Computed values

With rev-vdW-DF2//r2SCAN+rVV10, we obtain for the reaction Mo(PhEt)2 → C16H19Mo* + H* (by C-H scission; Mo(PhEt)2 = bis(ethylbenzene)molybdenum) at a full inhibitor layer of trimethoxy(propyl)silane (bound by Si(nPr)(OMe)3 → SiC5H13O2* + CH2O* + ½ H2; 2.0 per nm²), less one molecule per cell, on bare W(110) (1.48 nm² cell) (remark: not checked against measurements; the reference layer relaxed to a lower form) an energy of the adsorbed products relative to the separated reactants of -1.79 eV.
With ωB97X-D3(BJ), we obtain for gaseous NbO(OMe)⁻ (quartet, anion of: methoxooxoniobium) (remark: a ground state's spin is unsure) an energy of zero-point vibrations of 1.168 eV, a min. harmonic vib. freq. of 63 cm⁻¹ and an ω_max (harmonic) of 2995 cm⁻¹.
With rev-vdW-DF2, we obtain for Rh(CH3C(O)CHC(CH2)O)(acac)2 adsorbed on Rh(111) precovered with 23.5 B per nm² (1.57 nm² cell, acac: acetylacetonate) (remark: this method missed its lab check on clean surfaces; the surface itself rearranges; the layer rearranges into a higher form than its reference, and a lower one may exist; the layer has a lower arrangement that the search missed; the search may have missed a lower arrangement of the layer) an E_f (vs. Rh(s), CH4(g), H2O(g), H2(g)) of 12.78 eV and a shift in adsorption energy vs. the clean surface (positive if weaker) of -0.82 eV.
With r2SCAN+rVV10, we obtain for the Ruddlesden-Popper phase Sr5Ti4O13 (stress-free, space group Ccce, the ideal Ruddlesden-Popper cell's axes a ≤ b) (remark: not checked against measurements; functionals disagree on whether it's polar; the soft mode is very sensitive to the pseudopotentials) an ionic dipole moment per unit volume from formal charges of 0.0 μC/cm2.